DFT results

## SrThAs2 in R-3m, no. 166
HSE06 results
theoretical minimum direct energy gap: 1.16 eV
theoretical band gap including spin-orbit coupling: 0.60 eV
theoretical lowest direct energy gap with spin–orbit effects: 0.99 eV

## PdGeS3 in C2/m, no. 12
HSE06 results
theoretical minimum direct energy gap: 2.53 eV
theoretical band gap including spin-orbit coupling: 2.21 eV

## C15H20N2O in Cc, no. 9
HSE06 results
theoretical minimum direct energy gap: 4.36 eV
theoretical band gap including spin-orbit coupling: 4.33 eV

## Ba6RhN2Br3 in C2/m, no. 12
HSE06 results
theoretical minimum direct energy gap: 1.94 eV
theoretical band gap including spin-orbit coupling: 1.83 eV

## LiCuNiF6 in P4_2nm, no. 102
HSE06 results
theoretical minimum direct energy gap: 2.63 eV

## Np2O5Cl4 in P-1
HSE06 results
theoretical minimum direct energy gap: 2.27 eV
theoretical band gap including spin-orbit coupling: 1.76 eV
theoretical lowest direct energy gap with spin–orbit effects: 1.76 eV

## Rb2BiNpO6 in Fm-3m
HSE06 results
theoretical minimum direct energy gap: 2.27 eV
theoretical band gap including spin-orbit coupling: 1.74 eV
theoretical lowest direct energy gap with spin–orbit effects: 2.07 eV

## γ-CuBr in F-43m
HSE06 results
theoretical minimum direct energy gap: 2.20 eV
theoretical band gap including spin-orbit coupling: 2.18 eV
expt.: band gap 3.07 eV (zinc blende, 0 K, direct), band gap 2.94 eV (cubic, 300 K, direct)

## TlC3H2Se in P-1, no. 2
HSE06 results
theoretical minimum direct energy gap: 2.14 eV
theoretical band gap including spin-orbit coupling: 1.82 eV
theoretical lowest direct energy gap with spin–orbit effects: 1.82 eV

## Ba2MgAl2As4 in C2/m, no. 12
HSE06 results
theoretical minimum direct energy gap: 1.15 eV
theoretical band gap including spin-orbit coupling: 0.84 eV

## KSrUBr6 in P-31c, no. 163
HSE06 results
theoretical minimum direct energy gap: 3.28 eV

## Cu3CdCl8 in C2/m, no. 12
HSE06 results
theoretical minimum direct energy gap: 2.55 eV

## RbKGeSe2S in C2/m
HSE06 results
theoretical minimum direct energy gap: 2.45 eV
theoretical band gap including spin-orbit coupling: 2.39 eV

## LaGaTeO6 in P-31c, no. 163
HSE06 results
theoretical minimum direct energy gap: 5.35 eV
theoretical band gap including spin-orbit coupling: 5.28 eV
theoretical lowest direct energy gap with spin–orbit effects: 5.33 eV

## Sr2CuO2Br2 in I4/mmm, no. 139
r2SCAN+U+rVV10 results
theoretical minimum direct energy gap: 1.84 eV

## TiTe3O8 in Ia-3, no. 206
HSE06 results
theoretical minimum direct energy gap: 4.13 eV
theoretical band gap including spin-orbit coupling: 4.06 eV
theoretical lowest direct energy gap with spin–orbit effects: 4.06 eV

## K2Cu2HfS4 in C2/m, no. 12
r²SCAN results
theoretical minimum direct energy gap: 0.28 eV
theoretical band gap including spin-orbit coupling: 0.28 eV

## As2O2Cl6 in P2_1/c, no. 14
HSE06 results
theoretical minimum direct energy gap: 4.13 eV
theoretical band gap including spin-orbit coupling: 4.07 eV

## Al2TeSCl2 in Cm, no. 8
HSE06 results
theoretical minimum direct energy gap: 3.17 eV
theoretical band gap including spin-orbit coupling: 3.09 eV
theoretical lowest direct energy gap with spin–orbit effects: 3.09 eV

## Fe4Ti2O9 in Cc
HSE06 results
theoretical minimum direct energy gap: 1.56 eV

## NiH3IO6·6H2O in Pc
HSE06 results
theoretical minimum direct energy gap: 4.33 eV
theoretical band gap including spin-orbit coupling: 4.30 eV

## Fr2CoF5 in Pmmm
HSE06 results
theoretical minimum direct energy gap: 4.11 eV
theoretical band gap including spin-orbit coupling: 4.05 eV

## Na2LiNp3Se6 in C2/m, no. 12
HSE06 results
theoretical minimum direct energy gap: 1.60 eV

## La6OsCl10 in P-1
r2SCAN+rVV10 results
theoretical minimum direct energy gap: 0.29 eV
theoretical band gap including spin-orbit coupling: 0.23 eV